Calculated properties

At the r²SCAN+rVV10//rev-vdW-DF2 level, Al(CH3CH(CH2)CH3)2(Me-amd)(ads) on RhAl(110) (Al/Rh termination) (Me-amd: N,N'-dimethylacetamidinate) (remark: the same calculation in rev-vdW-DF2 missed its lab check) shows an adsorption energy E_ads (negative = bound) of -2.35 eV and a formation energy ΔEf with respect to solid aluminum and gaseous CH4, NH3 and H2 of 7.30 eV. According to r²SCAN+rVV10, the Al(100) surface carrying 18.9 adsorbed chlorine atoms per nm², with no termination before adsorption (1.27 nm² surface cell) (remark: a rebuilt layer, which a real surface needn't reach) has a mean net atomic charge (Bader) before modification, surface Al that gains 1 added Cl neighbors of 0.00 e, a mean net atomic charge (Bader) after modification, surface Al with 1 added Cl neighbours of 0.45 e, an average backbond length to Al before the modification for surface Al bound to 1 of the added Cl (intact backbonds only) of 2.846 Å and a ⟨d(Al–Al)⟩ of the intact back bonds after modification for surface Al bonded to 1 of the added Cl atoms of 2.841 Å.